DFT results

At the DFT (r2SCAN) level, In2TiGe (P21/c, no. 14) shows a mass density of 6.64 g/cc, a cohesion energy of 3.62 eV/atom and an electronic DOS g(EF) of 0.44 per eV per atom.
According to r2SCAN+U, MoIn2O5 (Cmcm, no. 63) has a mass density of 6.04 g/cc and an E_hull (compound itself excluded from the hull) of 91 meV atom⁻¹.
At the DFT (r2SCAN) level, TiLa2O5 (P21/c, no. 14) shows a mass density of 6.49 g/cc and a cohesion energy of 7.00 eV/atom. As measured, TiLa2O5 (Pnma) has a density of 5500 kg/m³.
At the DFT (r2SCAN) level, IrHfBa2O6 (Fm-3m, no. 225) shows a mass density of 9.00 g/cc, an E_hull (compound itself excluded from the hull) of 11 meV atom⁻¹, a cohesion energy of 6.21 eV/atom and an electronic DOS g(EF) of 0.36 per eV per atom.
According to DFT (PBEsol), Sc16MgIrGa6Al8 (Fm-3m) has a mass density of 4.41 g/cc, an E_hull (compound itself excluded from the hull) of 42 meV atom⁻¹ and an electronic DOS g(EF) of 0.43 per eV per atom.
At the DFT (r2SCAN) level, Al3NbO6 (R-3m) shows a mass density of 4.66 g/cc, an E_hull (compound itself excluded from the hull) of 319 meV atom⁻¹, a cohesion energy of 6.23 eV/atom and an electronic DOS g(EF) of 0.17 per eV per atom.
At the DFT (PBEsol) level, MgV2B6 (P63/mmc) shows a mass density of 4.38 g/cc, an E_hull (compound itself excluded from the hull) of 6 meV atom⁻¹ and an electronic DOS g(EF) of 0.11 per eV per atom.
According to DFT (r2SCAN), Be8CoFe2Mn (P-4m2, no. 115) has a mass density of 4.72 g/cc, an E_hull (compound itself excluded from the hull) of 44 meV atom⁻¹, a cohesion energy of 4.20 eV/atom and an electronic DOS g(EF) of 0.36 per eV per atom.
According to DFT (r2SCAN), Ni2SrC2 (I4/mmm, no. 139) has a mass density of 5.96 g/cc, an E_hull (compound itself excluded from the hull) of 313 meV atom⁻¹, a cohesion energy of 5.10 eV/atom and an electronic DOS g(EF) of 0.48 per eV per atom.
According to DFT (r2SCAN), MoSr3Te5 (P-62m, no. 189) has a mass density of 5.84 g/cc, an E_hull (compound itself excluded from the hull) of 176 meV atom⁻¹ and a cohesion energy of 3.77 eV/atom.
At the r2SCAN+U level, K2Fe2VO9P (C2/m, no. 12) shows a mass density of 3.14 g/cc and an E_hull (compound itself excluded from the hull) of 19 meV atom⁻¹.
According to DFT (PBEsol), ordered Zr0.25Ti0.75Mn2 (P3m1, no. 156) has a mass density of 7.42 g/cc, an E_hull (compound itself excluded from the hull) of 10 meV atom⁻¹ and an electronic DOS g(EF) of 1.39 per eV per atom.